DFT results

MoHgInF6 (space group P312) / DFT-r2SCAN / formation energy per atom: -2.15 eV atom⁻¹
rhombohedral La₂AsTe (space group No. 166) / PET-OMat-S (machine-learned potential) / formation energy per atom: -1.65 eV atom⁻¹
trigonal KLiBe₂P₂ (space group No. 164) / DFT-PBEsol / formation energy per atom: -0.49 eV atom⁻¹
hexagonal copper aluminum disulfide (CuAlS₂) (space group No. 194) / DFT-r2SCAN / formation energy per atom: -0.86 eV atom⁻¹
monoclinic InGaTlSb₃ (space group No. 9) / PET-MAD-S 1.6 (machine-learned potential) / formation energy per atom: -0.12 eV atom⁻¹
Mg4RhAu (space group P4/mmm) / DFT (LDA) / formation energy per atom: -0.43 eV atom⁻¹
tetragonal SrRuRhAs₂ (space group No. 119) / optB88-vdW / formation energy per atom: -0.74 eV atom⁻¹
BaSI (space group Immm) / DFT-PBEsol / formation energy per atom: -1.76 eV atom⁻¹
In2Al3As3Bi2 (space group R3m) / DFT-HSE06 / formation energy per atom: -0.22 eV atom⁻¹
rhombohedral Ag₂SiTeO₆ (space group No. 146) / DFT-PBEsol / formation energy per atom: -1.22 eV atom⁻¹
Sc5AgSe8 (space group F-43m) / SCAN+rVV10 / formation energy per atom: -1.69 eV atom⁻¹
tetragonal MgBePb₂P₄ (space group No. 82) / LAK (remark: doubtful: it includes the strain energy of another functional's geometry) / formation energy per atom: -0.12 eV atom⁻¹